Computed values

Within DFT (LDA), perovskite BaTiO3 with 2 Ba replaced by Ca and 2 Ti by Zr in a supercell of 8 formula units (single SQS, relaxed to zero stress) (remark: not checked against measurements) is found to have an energy measured from the phase-separated perovskites 0.75 BaTiO3 + 0.25 CaZrO3 of 148.3 meV per formula unit.